* LaAg (No. 63): r2SCAN magnetic moment 0.09 Bohr magnetons per atom
* Tl3Ni2MnCl9 (No. 65): r2SCAN+U+rVV10 magnetic moment 0.00 Bohr magnetons per atom
* LiSiBO4 (No. 82): r2SCAN+rVV10 magnetic moment 0.00 Bohr magnetons per atom
* HgSi2Cl6 (No. 148): r2SCAN+D4 magnetic moment 0.00 Bohr magnetons per atom